According to MACE-MPA-0 (machine-learned potential), Mo3RuCN in Imm2, #44 (+0.5% strain applied along the [100] axis) has an E_strain of 0.266 meV per atom and a σ (uniaxial, tension positive) of 1.441 GPa.